{"compound": "sinoite (disilicon dinitride oxide)", "method": "HSE06", "calculated max. energy gap near EF [eV]": 6.455, "calculated HOMO-LUMO energy gap ΔEHL [eV]": 6.455}
{"compound": "monoclinic Ag1 Cs5 S1 Se2", "space_group": "Cm, #8", "method": "r2SCAN", "remark": "doubtful: it includes the strain energy of another functional's geometry", "enthalpy of formation [eV/atom]": -1.0}
{"compound": "orthorhombic Nb1 O4 Ti1", "space_group": "Cmmm, #65", "system": "(1 0 0)-oriented surface, thickness t = 10.0 Å", "method": "PBE", "calculated electronic band gap [eV]": 0.0}
{"compound": "orthorhombic Br4 Hf2 N4 Ti1 Zr1", "space_group": "Fmm2, #42", "system": "isolated sheet, 2 layers thick", "method": "PBE+D3(BJ)", "conduction-band effective mass [mₑ]": 0.34}
{"compound": "monoclinic Se4 Sn1 Zr1", "space_group": "P2/m, #10", "system": "In atom occupying a Sn lattice site (In(Sn)), biaxially strained by -3% in (100) (hexagonal {0001}), doped at 1 in 4", "method": "optB88-vdW", "remark": "doubtful: it includes the strain energy of another functional's geometry", "substitutional energy [eV]": -0.1}
{"compound": "4H-Ge", "space_group": "P63/mmc", "system": "(0001) surface, 19.7 Å film, hydrogen-capped", "method": "PET-OMAD-S (machine-learned potential)", "surface energy γ relative to the bulk crystal and gas-phase H2 [J m-2]": 0.272}
{"compound": "orthorhombic Cd3 Mg1 O4", "space_group": "Amm2, #38", "system": "(0 1 0)-oriented surface, thickness t = 13.0 Å", "method": "PBEsol", "electron affinity (EA) [eV]": 5.0}
{"compound": "orthorhombic Fe1 Ni1 Pt2", "space_group": "Pmmm, #47", "method": "MACE-MPA-0 (machine-learned potential)", "enthalpy of formation [eV/atom]": -0.2}
{"compound": "tetragonal H2 Na1 Rb1", "space_group": "P4/mmm, #123", "method": "PBEsol", "remark": "doubtful: the cell and its end members may not have kept one structure", "ΔE_mix vs. Fm-3m NaH and Fm-3m RbH [meV atom⁻¹]": 98.91}
{"compound": "Li2O", "space_group": "Fm-3m", "system": "(111) surface, 10.5 Å film", "method": "HSE06@PBE", "electron affinity (EA) [eV]": 0.9}
{"compound": "zinc blende ZnS", "system": "As atom occupying a S lattice site (As(S)), 1/16 substitution", "method": "MS2", "remark": "doubtful: it includes the strain energy of another functional's geometry", "substitutional energy [eV]": 2.8}
{"compound": "monoclinic O3 Sn2 Zn1", "space_group": "C2/m, #12", "system": "(1 0 0)-oriented surface, thickness t = 8.9 Å", "method": "PBEsol", "IP [eV]": 5.0}